Computed values

Calculations on a (100)-oriented surface of RuO2 (ruthenium oxide) in C2/m, monoclinic (6.9 Å thick) with r2SCAN+rVV10 yield a density of states within about 0.2 eV of the Fermi energy of 0.635 states/eV per atom.

With SOGGA, we obtain for a (100) film of H2PdZr2 (roughly 8 Å in thickness, outermost H sites occupied by Br) a density of states within about 0.2 eV of the Fermi energy of 0.700 states/eV per atom.

Calculations on a (010)-oriented surface of HfNbZr3 in P-1, triclinic (7.0 Å thick) with r2SCAN+SOC yield a density of states within about 0.2 eV of the Fermi energy of 1.204 states/eV per atom.

Calculations on a (100)-oriented surface of AgAu3 in I4/mmm, tetragonal (6.1 Å thick) with DFT (PBEsol) yield a density of states within about 0.2 eV of the Fermi energy of 0.274 states/eV per atom.

Calculations on a (100)-oriented surface of Ag2GeSiSr in I4mm, tetragonal (4.4 Å thick) with rev-vdW-DF2 yield a density of states within about 0.2 eV of the Fermi energy of 0.604 states/eV per atom.

With DFT (PBEsol), we obtain for a (100)-oriented surface of RuTa4 in I4/m, tetragonal (3.6 Å thick) a density of states within about 0.2 eV of the Fermi energy of 0.972 states/eV per atom.

Calculations on a (110)-oriented surface of Sc4Zr5 in I4/mmm, tetragonal (13.5 Å thick) with hybrid DFT (HSE06) yield a density of states within about 0.2 eV of the Fermi energy of 0.953 states/eV per atom.

With DFT (PBEsol), we obtain for a (010)-oriented surface of CHf2N2Nb2 in Imm2, orthorhombic (11.2 Å thick) a density of states within about 0.2 eV of the Fermi energy of 0.458 states/eV per atom.

With hybrid DFT (HSE06), we obtain for a (10-10)-oriented surface of As2CoMo in P6_3/mmc, hexagonal (11.8 Å thick) a density of states within about 0.2 eV of the Fermi energy of 0.503 states/eV per atom.

Calculations on a (010)-oriented surface of CoMo3Ni2Si3 in Imm2, orthorhombic (4.0 Å thick) with hybrid DFT (HSE06) yield a density of states within about 0.2 eV of the Fermi energy of 0.358 states/eV per atom.

With DFT (r2SCAN), we obtain for KS2Ti in R3m, rhombohedral a density of states within about 0.2 eV of the Fermi energy of 0.736 states/eV per atom and an average Fermi velocity of 2.692 10⁵ m/s.

With DFT (PBEsol), we obtain for the (001) surface of Mg4LaIr2 in P42/mnm (10.0 Å film) a density of states within about 0.2 eV of the Fermi energy of 0.466 states/eV per atom.

Calculations on a (010)-oriented surface of Sc7Y3 in C2/m, monoclinic (9.4 Å thick) with HISS yield a density of states within about 0.2 eV of the Fermi energy of 1.401 states/eV per atom.

With WC, we obtain for a (100)-oriented surface of Bi3Pd2Sr2 in C2/m, monoclinic (15.9 Å thick) a density of states within about 0.2 eV of the Fermi energy of 0.365 states/eV per atom.

With DFT (r2SCAN), we obtain for L12 In3Tm a density of states within about 0.2 eV of the Fermi energy of 1.940 states/eV per atom, an average Fermi velocity of 2.148 10⁵ m/s, a spin polarization near the Fermi level of -78.25 % and a maximum local spin moment of 1.388 Bohr magnetons.

With PBEsol+SOC, we obtain for CoSb2Sm in P4/nmm, tetragonal a density of states within about 0.2 eV of the Fermi energy of 2.527 states/eV per atom, a maximum local spin moment of 5.334 Bohr magnetons and a maximum absolute local orbital moment of 1.920 Bohr magnetons.

With HSEsol, we obtain for Fe3Pd5 in P4/mmm, tetragonal a density of states within about 0.2 eV of the Fermi energy of 0.441 states/eV per atom, a spin polarization near the Fermi level of -55.99 % and a maximum local spin moment of 3.513 Bohr magnetons.

With DFT (r2SCAN), we obtain for Rh4ScZnZr2 in R-3m, rhombohedral a density of states within about 0.2 eV of the Fermi energy of 0.587 states/eV per atom.

Calculations on a (11-20)-oriented surface of C4NbTa2V in R3m, rhombohedral (7.7 Å thick) with DFT (PBEsol) yield a density of states within about 0.2 eV of the Fermi energy of 0.576 states/eV per atom.

Calculations on a (111)-oriented surface of Al2CTi6 in Fm-3m, cubic (4.7 Å thick) with BEEF-vdW yield a density of states within about 0.2 eV of the Fermi energy of 1.063 states/eV per atom, a spin polarization near the Fermi level of 9.43 % and a maximum local spin moment of 0.638 Bohr magnetons.

With DFT (r2SCAN), we obtain for Ti4CP2N in P-3m1 a density of states within about 0.2 eV of the Fermi energy of 0.428 states/eV per atom.

Calculations on a (001) film of Rh3Ti2 (thickness ≈ 8 Å) with MS0 yield a density of states within about 0.2 eV of the Fermi energy of 1.010 states/eV per atom.

Calculations on the (010) surface of ScZr7 in Immm (9.8 Å film) with HISS yield a density of states within about 0.2 eV of the Fermi energy of 0.570 states/eV per atom.

Calculations on Ta3Mo in Immm with DFT (r2SCAN) yield a density of states within about 0.2 eV of the Fermi energy of 0.878 states/eV per atom and an average Fermi velocity of 4.965 10⁵ m/s.